Computed values

We ran r²SCAN on Cs4RbU3O12 (Im-3m) and found that its magnetisation is 0.031 T and its spin polarisation at Fermi level is -98 %.

When La3AlGe3 (Imm2) is calculated with r²SCAN, the magnetisation is 0.063 T and the spin polarisation at Fermi level is 3 %.

When Hf2MnPt (P4/mmm) is calculated with r²SCAN, the magnetisation is 0.34 T and the spin polarisation at Fermi level is -14 %.

We ran r²SCAN on CsBa2PuO5 (Immm) and found that its magnetisation is 0.19 T.

When Li2MoOF5 (Cm) is calculated with r2SCAN+U, the magnetisation is 0.12 T.

We ran r²SCAN on RhPdPt2 (P4/mmm) and found that its magnetisation is 0.38 T and its spin polarisation at Fermi level is -23 %.

We ran r²SCAN on Na2Cu7O2(SeO3)4Cl4 (P-1) and found that its magnetisation is 0.074 T.

When FePd3Cu2 (P4/mmm) is calculated with r²SCAN, the magnetisation is 0.57 T and the spin polarisation at Fermi level is -52 %.

When Tl3PuSb2Se6 (C2/m) is calculated with r2SCAN+rVV10, the magnetisation is 0.17 T.

When MgMn5O8 (I-4m2) is calculated with r2SCAN+U, the magnetisation is 0.37 T.

When Ba6Ca5 (Immm) is calculated with r²SCAN, the magnetisation is 0.00 T and the spin polarisation at Fermi level is 4 %.

When KTl2NpBr8 (C2/m) is calculated with r2SCAN+rVV10, the magnetisation is 0.10 T.

When Cs2AlF6 (Fm-3m) is calculated with r²SCAN, the magnetisation is 0.065 T.

When KEu(SO4)F (P-1) is calculated with r²SCAN, the magnetisation is 0.67 T.

We ran r2SCAN+U on BaFe3(PO4)3 (Imma) and found that its magnetisation is 0.15 T.

When Y3Sc (P63/mmc) is calculated with r²SCAN, the magnetisation is 0.26 T and the spin polarisation at Fermi level is -4 %.